Simulation summary

Formula & Symmetry & Theory & Result \\
\hline
Ni3TiSe2S2 & Cmm2 & r2SCAN meta-GGA & d_NN(Ni–S) 2.26 Å; d_NN(Ti–S) 2.28 Å; d_NN(Ti–Se) 2.40 Å \\
tetragonal Co1 Ni1 Zn6 & I4/mmm, no. 139 & r2SCAN meta-GGA & d_NN(Co–Zn) 2.49 Å; d_NN(Ni–Zn) 2.49 Å; NN Zn–Zn separation 2.62 Å \\
triclinic C10H7F2N3O & P-1, no. 2 & r2SCAN+rVV10 & d_NN(C–H) 1.08 Å; d_NN(C–O) 1.22 Å; d_NN(C–N) 1.32 Å; d_NN(C–F) 1.34 Å; NN C–C separation 1.38 Å \\
rhombohedral K4 N8 Pa3 Ta1 & R-3m, no. 166 & r2SCAN meta-GGA & d_NN(Ta–N) 2.17 Å; d_NN(Pa–N) 2.27 Å; d_NN(K–N) 2.91 Å \\